{"compound": "amorphous WO3 with 4.1 × 10¹⁴ OH/cm² (model of W native oxide)", "system": "bis(cyclopentadienyl)ruthenium adsorbed, 1.46 nm² supercell", "method": "transition-state theory on optB88-vdW//r2SCAN+rVV10", "remark": "not checked against measurements; one patch of a glass that a learned potential made", "Arrhenius E_des for intact molecular desorption at 250 °C [eV]": 1.00, "log10 of the molecular desorption rate constant in s⁻¹ at 150 °C": 5.0, "log10 of the molecular desorption rate constant in s⁻¹ at 250 °C": 7.3, "log10 of the molecular desorption rate constant in s⁻¹ at 350 °C": 8.8, "log10 of the molecular desorption rate constant in s⁻¹ at 450 °C": 9.9}